* Zr$_{8}$C$_{3}$Sb$_{2}$N$_{3}$ (P-3m1): DFT-r2SCAN Zr 4d orbital occupancy per atom 2.8, zirconium 4d band centre (filled states only, Fermi level at zero) -3.45 eV, C 2p orbital occupancy per atom 3.3, carbon 2p band centre (filled states only, Fermi level at zero) -3.24 eV, Sb 5s orbital occupancy per atom 1.6, antimony 5s band centre (filled states only, Fermi level at zero) -10.21 eV
* Pd$_{4}$Se (P-42$_{1}$c): DFT-r2SCAN volume 15.8 A^3/atom